Simulation summary

A neutral Ag-site vacancy (VAg) (4-fold site) in Sr2Ag3GaAl4 (P-4m2, no. 115) (30-atom supercell, referenced to the pure elements) was studied in r²SCAN+SOC (remark: doubtful: it includes the strain energy of another functional's geometry), where its formation energy E_f equals 0.87 eV.